Computed values

We ran one-shot HSE06 on r²SCAN+rVV10 orbitals and geometries on a polar o-phase (Pca21) Hf$_{0.5}$Zr$_{0.5}$O$_2$ (100) film with 6 layers of metal ions and vacuum on both sides (c as the polar axis, Hf layers alternating with Zr layers, each surface carrying 1 adsorbed NH$_3$ per 26 Å²) (remark: not checked against measurements; sensitive to the arrangement of H; the k-mesh can miss a band edge) and found that its EA (bulk band edge, positive polar face) is 1.63 eV and its χ (bulk CBM, P⁻ surface) is 1.86 eV.
When a free-standing (010) film of 6 cation layers cut from polar orthorhombic (Pca21) HfO2 (polar axis c, with 1 × (O replaced by NH) on each face per 26 Å² cell) is calculated with r²SCAN+rVV10 (remark: not checked against measurements; sensitive to the arrangement of H; the k-mesh can miss a band edge), the electron affinity from the bulk CBM, averaged over both surfaces is 2.00 eV.
When an isolated slab with 8 metal-atom layers built from bulk P21/c ZrO$_2$ in the (011) orientation (H$_2$O adsorbed on both faces, 4 per 38 Å² on each) is calculated with one-shot HSE06 on r²SCAN+rVV10 orbitals and geometries (remark: not checked against measurements; some molecules are loosely bound and turn easily; sensitive to the arrangement of H; the k-mesh can miss a band edge), the electron affinity from the bulk CBM, averaged over both surfaces is 0.76 eV.
When a self-supporting (101)-cut sheet of tetragonal anatase (I41/amd) TiO$_2$ made up of 4 layers of cations (2×1 cell, with 1 × (O replaced by 2 F) on each face per 39 Å² cell) is calculated with one-shot HSE06 on r²SCAN+rVV10 orbitals and geometries (remark: not checked against measurements; one-shot gaps come out too wide in this compound; the k-mesh can miss a band edge), the E$_{ea}$ averaged over the two sides is 5.22 eV and the computed energy gap (counting any surface states) is 4.3 eV.